{"formula": "NiGaP", "sg": "F-43m", "xc": "GGA-PBEsol", "volume [Å³/atom]": 13.8}